Calculated properties

Formula  Case  Functional  net Bader charge of the reacting N atom at the saddle point [e]  net Bader charge of the reacting In atom at the saddle point [e]  net Bader charge of the reacting Ge atom at the saddle point [e]  net Bader charge of the reacting H atom at the saddle point [e]
InN(11-20) surface without adsorbates  reaction GeH4(g) → GeH3* + H* (dissociative adsorption; GeH3 goes to the N atom and H to the In atom) at two bonded surface atoms (bare In and bare N), 1.40 nm² cell  r2SCAN+rVV10  -1.50  1.47  1.53  -0.42